Simulation summary

a-InGaZnO (In:Ga:Zn = 2:3:1), O atom (bonded to 2 In, 1 Ga and 1 Zn at 1.93 to 2.19 Å), sample 3, generated by quenching, no defect introduced / LAK on r2SCAN geometries (remark: such values missed their lab check; a learned potential made the glass) / quadrupole coupling C_Q of ¹⁷O: -2.60 MHz